First-principles data

r2SCAN+rVV10 predicts that RbI2Br (#62) has a density of 4.45 g/cm³, an energy above competing phases of -9 meV/atom and a cohesive energy of 2.31 eV/atom.
LDA predicts that VO2F (Cc) has a density of 3.70 g/cm³.
r²SCAN gives AgSb2Se3Br (#11) a density of 5.57 g/cm³, an energy above competing phases of 30 meV/atom and a cohesive energy of 2.73 eV/atom.
r²SCAN gives TiLu2O5 (#2) a density of 8.02 g/cm³, an energy above competing phases of 27 meV/atom and a cohesive energy of 7.11 eV/atom.
r²SCAN predicts that SnIrMg (#129) has a density of 9.50 g/cm³, a cohesive energy of 4.42 eV/atom and a states at Fermi level of 0.387 per eV per atom.
r²SCAN gives Ba3Ra (#221) a density of 3.85 g/cm³, a cohesive energy of 1.86 eV/atom and a states at Fermi level of 1.14 per eV per atom.
r2SCAN+rVV10 gives AgNaTe6 (#65) a density of 6.33 g/cm³, an energy above competing phases of 36 meV/atom, a cohesive energy of 2.63 eV/atom and a states at Fermi level of 0.51 per eV per atom.
GGA-PBEsol predicts that LiNiSb (P63/mmc) has a density of 6.14 g/cm³ and a states at Fermi level of 0.48 per eV per atom.
r²SCAN gives BiSbTe2 (P3m1) a density of 6.94 g/cm³, an energy above competing phases of 10 meV/atom, a cohesive energy of 2.53 eV/atom and a states at Fermi level of 0.02 per eV per atom.
r²SCAN gives YF3 (#176) a density of 4.54 g/cm³, an energy above competing phases of 18 meV/atom and a cohesive energy of 6.16 eV/atom. In the lab, YF3 (Pnma) shows a density of 5.07 g/cm³ and a cohesive energy of 6.14 eV per atom (heats of formation).
r²SCAN gives Ga4Re (#229) a density of 8.11 g/cm³, an energy above competing phases of -68 meV/atom, a cohesive energy of 3.92 eV/atom and a states at Fermi level of 0.36 per eV per atom.
r2SCAN+rVV10 gives Sc4BCl6 (#55) a density of 2.61 g/cm³, an energy above competing phases of 0 meV/atom, a cohesive energy of 4.91 eV/atom and a states at Fermi level of 0.36 per eV per atom.
r2SCAN+D4 gives 1T-PtS2 (P-3m1) a density of 7.58 g/cm³ and an energy above competing phases of -87 meV/atom. In the lab, PtS2 (P-3m1) shows a density of 7.85 g/cm³ (hexagonal, 298 K).
r²SCAN predicts that Na5Pb2H (Immm) has a density of 4.01 g/cm³, an energy above competing phases of 53 meV/atom and a states at Fermi level of 0.38 per eV per atom.
r2SCAN+rVV10 predicts that MgBeCl4 (P-42c) has a density of 2.07 g/cm³, an energy above competing phases of 62 meV/atom and a cohesive energy of 3.73 eV/atom.
r2SCAN+rVV10 gives KPb2Cl5 (I4/mcm) a density of 4.89 g/cm³, an energy above competing phases of 13 meV/atom and a cohesive energy of 3.39 eV/atom. Experiment gives KPb2Cl5 (monoclinic, P21/c) a density of 4.63 g/cm³.